DFT results

| Formula | System | Theory | Remark | Result |
|---|---|---|---|---|
| Si dangling bond (backed by two Si and one O) with Al in place of the Si near the interface of HfO2/SiO2 on Si(001) | 0.5 Å into the Si from interface 4, the lower (001) face of Si against SiO2 | TASK | one site in one model; one charge is only metastable; the same calculation in HSE06 missed its lab check | transition level above valence band of Si (0/-1) 1.25 eV |
| interstitial hydrogen near the Si(001)/SiO2 interface (model 2) | 1.3 Å into the Si from interface 1, bonded to 2 Si at charge +1, bonded to 1 Si at charge -1 | r2SCAN | one site in one model; the same calculation in HSE06 missed its lab check | transition level above valence band of Si (+1/0) 0.29 eV; transition level above valence band of Si (0/-1) 0.63 eV |
| an O vacancy near the interface of Hf0.5Zr0.5O2/SiO2 on Si(001) | 0.1 Å into the amorphous Hf0.5Zr0.5O2 from interface 2, the first interface of SiO2 with Hf0.5Zr0.5O2 | TASK | one site in one model; one charge is only metastable; the glass itself may hold the carrier; the defect moves or rebonds away from this site; includes a wider rearrangement of the stack; the same calculation in HSE06 missed its lab check | transition level above valence band of Si (+1/0) 1.50 eV |
| P_Si + H near the Si4O5N2/Si(001) interface | 7.7 Å into the Si from interface 1 | r2SCAN | one site in one model; a metastable level in HSE06; its depth differs with its charge; the same calculation in HSE06 missed its lab check | transition level above valence band of Si (+2/+1) 0.16 eV |